With r2SCAN meta-GGA, we obtain for Hf3WC4 in P63/mmc (substrate: GaN(0001)) an epitaxial strain on GaN(0001) (best simple match) of 0.7 %, a strain ε of the best symmetry-retaining coincidence lattice with GaN(0001) of 0.7 %, a misfit strain for the best simple symmetry-preserving match to GaN(0001) of 0.7 % and a minimum matching area on GaN(0001) within 2% lattice mismatch of 9 Å².